First-principles data

Crystal  Symmetry  Functional  Crystallographic density D<sub>x</sub> [g/cm^3]  Energy above the convex hull of competing phases [meV/atom]
Mn4VO10  P42/mnm  r²SCAN+U  5.08  11